{"compound": "AgCu3Bi3", "space_group": "I4mm", "method": "HSE06 hybrid DFT", "mean density of states in a window of roughly ±0.2 eV centred on EF [states/eV per atom]": 0.342}